Simulation summary

Calculations on C6H2Al2Cl2O4 (P-1) with DD-r²SCANH yield a calculated energy gap of 4.70 eV. With PET-MAD-S 1.6 (machine-learned potential), we obtain for IrIn2 (Fddd) (+3% equibiaxial strain in (001)) a cell volume per atom of 20.9 Å3/atom. Calculations on Cs3AsF6 (Fm-3m) with PBE0 yield a calculated energy gap of 6.18 eV. With PBEsol+DMFT, we obtain for VMo3S7Se (P3m1) (on the lattice of NbMo3S7Se) a largest long-lived d-shell local moment in the paramagnetic state of 0.519 μ_B, a maximum equal-time d-shell moment of 1.821 μ_B and a quasiparticle mass enhancement factor m*/m_b of 1.501. With GGA-PBEsol, we obtain for Pd3Pb4 (C2/m) an enthalpy of formation of -0.23 eV per atom. Calculations on C15 ZrFe2 with PBEsol+DMFT yield a largest long-lived d-shell local moment in the paramagnetic state of 0.779 μ_B, a maximum equal-time d-shell moment of 1.959 μ_B and a quasiparticle mass enhancement factor m*/m_b of 1.908. With r²SCAN+D3(BJ), we obtain for HfZrS3Se (Cm) an enthalpy of formation of -1.80 eV per atom. With mBEEF, we obtain for In2Ga3P5 (Imm2) (remark: doubtful: it includes the strain energy of another functional's geometry) an enthalpy of formation of -0.38 eV per atom.